monoclinic GdNbO₄ (gadolinium orthoniobate) in C2/c, (010)-oriented surface, 11.0 Å film by HISS -> largest single-site spin moment (m_max) 6.934 μ_B
tetragonal BeZn₃Se₄ in I4̄2m, substitutional B impurity at the Be site, 1 in 4 by DFT-PBEsol -> substitutional energy 3.4 eV
trigonal LaVN₂ in P3₁21 by PET-OMat-S (machine-learned potential) -> C44 57.67 GPa, Poisson's ratio from the Hill-averaged bulk and shear moduli 0.308, longitudinal wave velocity of the polycrystalline aggregate 5.801 km/s, transverse wave speed cT in a polycrystalline solid 3.055 km/s, θD from the mean sound velocity 412.2 K
trigonal ZrNbCGe in P3̄m1, (112̄0)-oriented surface, 4.9 Å film by r2SCAN+rVV10 -> electronic density of states near the Fermi level (within about 0.2 eV) 0.703 states/eV per atom
trigonal BaTiSe₃ (barium titanium selenide) in P3m1, (112̄0)-oriented surface, 6.8 Å film by DFT-PBEsol -> electron affinity χ 3.7 eV
monoclinic SrAl₄O₇ (strontium dialuminate) in C2/c, substitutional Au impurity at the Al site (site 1 of 2), 1 in 8 by r2SCAN+rVV10 -> substitutional energy 9.6 eV
rhombohedral SrSnS₃ in R3̄, (112̄0)-oriented surface, 6.8 Å film by DFT-PBEsol -> ionization potential 5.9 eV
rhombohedral K₃B₆O₁₀Br in R3m, substitutional Na impurity at the K site, 1 in 6 by DFT-PBEsol -> substitutional energy 0.4 eV
orthorhombic VW₂Si₆ in C222, (001)-oriented surface, 6.4 Å film by DFT-PBEsol -> surface energy γ 2.4 J m-2
monoclinic ordered RuAs₁.₅P₀.₅ in Pm, substitutional Pb impurity at the P site, 1 in 4 by DFT (r2SCAN) -> lattice parameter along the a axis 5.449 Å, b lattice parameter 3.001 Å, lattice parameter c 6.184 Å, ⟨dNN⟩ (dopant site, 4-fold coordination) 2.652 Å, relative variation of the volume per atom 3.532 %
monoclinic InNbO₄ (indium orthoniobate) in C2/m, (110)-oriented surface, 11.1 Å film by DFT (r2SCAN) -> surface energy γ 0.8 J m-2
monoclinic Cs₂PaF₇ in C2/c, (001)-oriented surface, 10.4 Å film by HISS -> ionization potential 10.2 eV
orthorhombic SrCa₂ZnO₄ in Cmcm, substitutional Al impurity at the Zn site, 1 in 4 by hybrid DFT (HSE06) -> substitutional energy -1.3 eV
hexagonal Zr₄InC₂S in P6̄m2, neutral C self-interstitial, 32-atom cell by DFT (r2SCAN) (remark: doubtful: the average over energy may be far from the value at the Fermi level itself, and can even change the other way) -> electronic density of states near the Fermi level (within about 0.4 eV) 0.328 states/eV per atom
CdHgSSe in P3m1, (11-20) surface, 4.2 Å film by DFT-PBEsol -> ionization potential 5.7 eV
tetragonal NbRuN in P4/nmm by DFT-PBEsol -> electronic density of states near the Fermi level (within about 0.4 eV) 0.680 states/eV per atom, polycrystalline shear modulus in the Voigt-Reuss-Hill approximation 156.6 GPa, Hill-averaged Young's modulus 401.6 GPa, C11 513.0 GPa, C12 272.9 GPa, C13 191.7 GPa
Y3PdCu2 in P4/mmm, (110) surface, 7.3 Å film by hybrid DFT (HSE06) -> E_vac − EF 3.2 eV
tetragonal ordered YTe₀.₅Se₀.₅ in P4mm by r2SCAN-L -> electronic density of states near the Fermi level (within about 0.4 eV) 0.516 states/eV per atom
orthorhombic Sc₂ZrCoCu₂Al₃ in Amm2, (010)-oriented surface, 11.3 Å film by HISS -> computed band-gap energy 0.0 eV
cubic SrB₆ (strontium boride) in Pm3̄m, substitutional Ca impurity at the Sr site, 1 in 8 by DFT (LDA) (remark: doubtful: it includes the strain energy of another functional's geometry) -> substitutional energy 0.4 eV
cubic AuSnSb in P2₁3, (001)-oriented surface, 6.6 Å film by hybrid DFT (HSE06) (remark: doubtful: the cells may differ in a second way, such as a distortion that only some of them made, so their differences needn't come from the stated change) -> electronic density of states near the Fermi level (within about 0.2 eV) 0.189 states/eV per atom
Mg4SnSeS2Te2 in Pm by DFT-PBEsol -> strong-absorption onset (α = 10 μm⁻¹) 1.879 eV, R at 589 nm 39.44 %, optical constant n at 589 nm 4.159, extinction coefficient κ (λ = 589 nm) 0.924, optical constant n at 193 nm 1.603, extinction coefficient κ (λ = 193 nm) 2.492
Zn5S2SeTe2 in I-4m2, (100) surface, 8.1 Å film by DFT (r2SCAN) -> ionization potential 5.4 eV
cubic NbMnFeAl in F4̄3m, (110)-oriented surface, 6.2 Å film by TASK -> total magnetic moment per atom 1.1 μB per atom
hexagonal Sc₃Pt₂Sn₃ in P6̄2m, (101̄0)-oriented surface, 19.3 Å film by DFT (r2SCAN) -> avg. NN distance rNN 2.794 Å, separation of the film's two opposite outermost atomic planes 17.63 Å, minimum atomic pair distance r_min 2.696 Å
YPtAg in P21/m by r2SCAN+D3(BJ)+SOC -> electronic density of states near the Fermi level (within about 0.4 eV) 0.433 states/eV per atom
orthorhombic Nb₄SiC₂ in Cmcm, neutral Nb vacancy defect (16-fold site), 42-atom cell by mBEEF -> electronic density of states near the Fermi level (within about 0.4 eV) 0.383 states/eV per atom
tetragonal Sc₂VIr₅B₂ in P4/mbm, substitutional C impurity at the B site, 1 in 8 by DFT (r2SCAN) -> lattice parameter along the a axis 9.319 Å, lattice parameter c 3.097 Å, ⟨dNN⟩ (dopant site, 6-fold coordination) 2.195 Å, relative variation of the volume per atom -0.067 %
trigonal MgHgZn₄S₆ in P3m1, neutral Zn vacancy defect (site 3 of 4), 36-atom cell by SCAN+rVV10 -> computed largest eigenvalue gap in the neighborhood of the Fermi level 1.399 eV, computed gap between the highest occupied and lowest unoccupied levels 0.000 eV
La2RhPtZn4 in Amm2, neutral La vacancy (17-fold site), 32-atom cell by r2SCAN+SOC -> electronic density of states near the Fermi level (within about 0.4 eV) 0.483 states/eV per atom
trigonal AlB₂P₂Sb in P3m1 by DFT (r2SCAN) -> polycrystalline shear modulus in the Voigt-Reuss-Hill approximation 80.34 GPa, Hill-averaged Young's modulus 193.1 GPa, Poisson's ratio from the Hill-averaged bulk and shear moduli 0.202, longitudinal wave velocity of the polycrystalline aggregate 7.500 km/s, transverse wave speed cT in a polycrystalline solid 4.584 km/s, θD from the mean sound velocity 588.2 K
orthorhombic Mg₂Cd₃STe₄ in Imm2, (100)-oriented surface, 6.7 Å film by DFT (r2SCAN) -> surface energy γ 0.3 J m-2